## PtS<sub>2</sub> (#166), holes
r2SCAN+SOC results
remark: The undoped crystal's own electrons and holes change the coefficient by 10 μV/K or more up to 10¹⁹ per cm³ at 900 K, and the second set's often at heavier doping and lower temperature too. Those values, of which some even have their sign reversed, hang on the gap, and on giving electrons and holes the same relaxation time. r2SCAN usually makes a gap too narrow. HSE06 gives these bands a gap of 1.55 eV
thermoelectric power (TEP) at 900 K with doping of 1e+18 per cubic centimetre: -104 μV/K
thermoelectric power (TEP) at 900 K with doping of 1e+19 per cubic centimetre: 512 μV/K
thermoelectric power (TEP) at 900 K with doping of 1e+20 per cubic centimetre: 370 μV/K
thermoelectric power (TEP) at 900 K with doping of 1e+21 per cubic centimetre: 173 μV/K

## Bi<sub>2</sub>CuO<sub>4</sub> (#108)
HSE results
ε<sub>∞</sub>: 5.34
index of refraction: 2.31
refractive index anisotropy (Δn): 0.019
sub-bandgap reflectance: 0.157
clamped-ion polarisability: 15.3 Å³ per formula unit